Calculated properties

| Formula | Space group | Functional | Remark | Calculated bandgap energy [eV] |
|---|---|---|---|---|
| CoOF (cobalt oxyfluoride) | P41212 | r²SCAN | not the ground state | 0.00 |
| intermetallic Ba2PtNiZn6 | Fm-3m | AM05 | - | 0.00 |